Calculated properties

Calculations on K$_{2}$CaWO$_{2}$(PO$_{4}$)$_{2}$ (space group C2, monoclinic) with r²SCAN yield a mass per unit volume of 3.51 g cm⁻³, an energy above the convex hull of competing phases of 8 meV/atom and a cohesive energy of 5.56 eV atom⁻¹. With HSE, we obtain for Ca$_{8}$Mn$_{8}$TiSi$_{7}$O$_{32}$ (space group Cm, monoclinic) a mass per unit volume of 3.48 g cm⁻³ and an energy above the convex hull of competing phases of 6 meV/atom. With r²SCAN, we obtain for AuInTe2 (space group I-42m) a mass per unit volume of 6.74 g cm⁻³, an energy above the convex hull of competing phases of -18 meV/atom and a cohesive energy of 2.92 eV atom⁻¹. With r²SCAN, we obtain for Mn$_{5}$Co$_{6}$Al (space group P-3m1, trigonal) a mass per unit volume of 7.95 g cm⁻³, an energy above the convex hull of competing phases of 52 meV/atom, a cohesive energy of 4.20 eV atom⁻¹ and a total density of states (TDOS) at E$_{F}$ of 0.54 per eV per atom. With r²SCAN, we obtain for PtBe16Sn8Ge7As32 (space group P2) a mass per unit volume of 5.20 g cm⁻³, an energy above the convex hull of competing phases of 47 meV/atom, a cohesive energy of 3.52 eV atom⁻¹ and a total density of states (TDOS) at E$_{F}$ of 0.09 per eV per atom. Calculations on Mg2Ni4C (space group I41/amd) with r²SCAN yield a mass per unit volume of 6.05 g cm⁻³, an energy above the convex hull of competing phases of 40 meV/atom, a cohesive energy of 4.36 eV atom⁻¹ and a total density of states (TDOS) at E$_{F}$ of 0.53 per eV per atom. Calculations on LiRu$_{2}$O$_{6}$ (space group P4$_{2}$/mnm, tetragonal) with r²SCAN yield a mass per unit volume of 5.42 g cm⁻³, an energy above the convex hull of competing phases of 24 meV/atom, a cohesive energy of 4.68 eV atom⁻¹ and a total density of states (TDOS) at E$_{F}$ of 0.53 per eV per atom. With r²SCAN+rVV10, we obtain for PrSeBr (space group P21/c) a mass per unit volume of 5.31 g cm⁻³ and an energy above the convex hull of competing phases of 18 meV/atom. With r²SCAN, we obtain for Mg$_{2}$HgZnS$_{4}$ (space group I-42m, tetragonal) a mass per unit volume of 4.07 g cm⁻³, an energy above the convex hull of competing phases of 29 meV/atom and a cohesive energy of 3.26 eV atom⁻¹. Calculations on Ti$_{2}$Mo$_{2}$C$_{3}$ (space group R-3m, rhombohedral) with r²SCAN yield a mass per unit volume of 6.93 g cm⁻³, an energy above the convex hull of competing phases of 23 meV/atom, a cohesive energy of 6.84 eV atom⁻¹ and a total density of states (TDOS) at E$_{F}$ of 0.46 per eV per atom. Calculations on Fe2Zn5 (space group R-3m) with r²SCAN yield a mass per unit volume of 7.59 g cm⁻³, an energy above the convex hull of competing phases of 92 meV/atom, a cohesive energy of 2.32 eV atom⁻¹ and a total density of states (TDOS) at E$_{F}$ of 0.45 per eV per atom. In the lab, CsYCdSe3 (Cmcm) shows a density of 5.114 g/cm³ (orthorhombic, 153 K, calculated from X-ray cell). With r²SCAN+rVV10, we obtain for CsYCdSe$_{3}$ (space group Cmcm, orthorhombic) a mass per unit volume of 5.09 g cm⁻³, an energy above the convex hull of competing phases of -7 meV/atom and a cohesive energy of 4.04 eV atom⁻¹.